{"compound": "SrAgScSe3", "space_group": "Pnma", "method": "DFT (r2SCAN)", "b-axis electron effective mass [m0]": 0.46, "effective electron mass in the a direction [m0]": 2.0, "effective electron mass in the c direction [m0]": 7.2}
{"compound": "Rb2SrCd2S4", "space_group": "C2/m", "method": "r²SCAN+rVV10", "b-axis electron effective mass [m0]": 0.27, "effective electron mass in the a direction [m0]": 0.31, "conduction-band effective mass normal to the (001) plane [m0]": 0.37}
{"compound": "Rb4CuHg3F12", "space_group": "I4/mmm", "method": "DFT (r2SCAN)", "in-plane (ab) electron effective mass [m0]": 0.57, "effective electron mass in the c direction [m0]": 0.67}
{"compound": "Cu3AuF8", "space_group": "P-1", "method": "DFT (r2SCAN)", "b-axis electron effective mass [m0]": 6.6}
{"compound": "β-zinc phosphate", "space_group": "P21/c", "method": "DFT (r2SCAN)", "b-axis electron effective mass [m0]": 0.41, "electron effective mass along a direction 15° from [101] [m0]": 0.43, "electron effective mass along a direction 12° from [10−1] [m0]": 0.45}
{"compound": "Na5TaO5", "space_group": "C2/c", "method": "DFT (r2SCAN)", "b-axis electron effective mass [m0]": 0.50, "electron effective mass along a direction 10° from [101] [m0]": 0.56, "electron effective mass along a direction 17° from [10−1] [m0]": 0.58}
{"compound": "RbNaIn2Br6", "space_group": "R3", "method": "r²SCAN+rVV10", "in-plane (ab) electron effective mass [m0]": 0.52, "effective electron mass in the c direction [m0]": 0.73}
{"compound": "C13H20ClN3O2", "space_group": "P-1", "method": "r²SCAN+rVV10", "electron effective mass along a direction 21° from [100] [m0]": 5.6, "electron effective mass along a direction 14° from [1−10] [m0]": 8.8}
{"compound": "Cu2U3O8(CO3)2(OH)2·4H2O", "space_group": "P-1", "method": "r²SCAN+rVV10", "electron effective mass along a direction 5° from [111] [m0]": 12, "electron effective mass along a direction 16° from [1−10] [m0]": 50}
{"compound": "SrAg2TeO6", "space_group": "P21/c", "method": "DFT (r2SCAN)", "electron effective mass along a direction 12° from [10−1] [m0]": 0.90, "b-axis electron effective mass [m0]": 3.9, "electron effective mass along a direction 24° from [101] [m0]": 14}
{"compound": "CuMnP2O7", "space_group": "C2", "method": "r²SCAN+U", "b-axis electron effective mass [m0]": 2.3, "electron effective mass along a direction 11° from [101] [m0]": 16, "electron effective mass along a direction 12° from [10−1] [m0]": 50}
{"compound": "CaYAgTe2Se", "space_group": "Cmcm", "method": "r²SCAN+rVV10", "effective electron mass in the a direction [m0]": 0.38, "b-axis electron effective mass [m0]": 0.93, "effective electron mass in the c direction [m0]": 1.2}
{"compound": "RbBiCl14", "space_group": "P1", "method": "r²SCAN+rVV10", "electron effective mass along a direction 6° from [100] [m0]": 9.2, "electron effective mass in a direction tilted 9 degrees from the perpendicular to the ab plane [m0]": 19}
{"compound": "SrMg2CrN4", "space_group": "Pmn21", "method": "DFT (r2SCAN)", "effective electron mass in the c direction [m0]": 2.1, "effective electron mass in the a direction [m0]": 2.3, "b-axis electron effective mass [m0]": 12}
{"compound": "PbNpIrO6", "space_group": "P-31c", "method": "DFT (r2SCAN)", "in-plane (ab) electron effective mass [m0]": 6.0, "effective electron mass in the c direction [m0]": 3.3}
{"compound": "NaMgAlCl6", "space_group": "P-31c", "method": "DFT (r2SCAN)", "in-plane (ab) electron effective mass [m0]": 0.52, "effective electron mass in the c direction [m0]": 0.54}
{"compound": "CsKSnS3", "space_group": "C2/m", "method": "r²SCAN+rVV10", "b-axis electron effective mass [m0]": 0.65, "electron effective mass in a direction tilted 4 degrees from the perpendicular to the ab plane [m0]": 1.1, "electron effective mass along a direction 4° from [100] [m0]": 1.4}
{"compound": "NiSeO2", "space_group": "P1", "method": "r²SCAN+U", "electron effective mass along a direction 6° from [100] [m0]": 1.7, "electron effective mass m* along a direction tilted 9° from the reciprocal axis b* [m0]": 10, "electron effective mass in a direction tilted 4 degrees from the perpendicular to the ab plane [m0]": 32}
{"compound": "C6H4BF3N2Se", "space_group": "P-1", "method": "r²SCAN+rVV10", "me* (14° from a*) [m0]": 1.4, "electron effective mass along a direction 11° from [1−1−1] [m0]": 6.3, "electron effective mass along a direction 2° from [01−1] [m0]": 45}
{"compound": "Ba2Ti3S8", "space_group": "C2/m", "method": "r²SCAN+rVV10", "b-axis electron effective mass [m0]": 0.65, "electron effective mass along a direction 4° from [10−1] [m0]": 5.6, "electron effective mass in a direction tilted 24 degrees from the perpendicular to the ab plane [m0]": 9.9}
{"compound": "Zn2GeSe4", "space_group": "I-4", "method": "DFT (r2SCAN)", "in-plane (ab) electron effective mass [m0]": 0.18, "effective electron mass in the c direction [m0]": 0.21}
{"compound": "Sr3AgBiO6", "space_group": "R-3c", "method": "DFT (r2SCAN)", "in-plane (ab) electron effective mass [m0]": 0.45, "effective electron mass in the c direction [m0]": 0.44}
{"compound": "KFeMo2O8", "space_group": "C2/c", "method": "r²SCAN+U", "b-axis electron effective mass [m0]": 1.2}
{"compound": "YAl3O6", "space_group": "C2/c", "method": "DFT (r2SCAN)", "electron effective mass along a direction 26° from [100] [m0]": 0.48, "b-axis electron effective mass [m0]": 0.54, "electron effective mass in a direction tilted 26 degrees from the perpendicular to the ab plane [m0]": 0.59}